DFT results

* FrGdGeS₄ (No. 19): r2SCAN+rVV10 sulfur 3p occupation number per atom 4.7, occupied S 3p band centre relative to the VBM -1.68 eV
* TiTaS3 (P21/m): r²SCAN bulk modulus B 90 GPa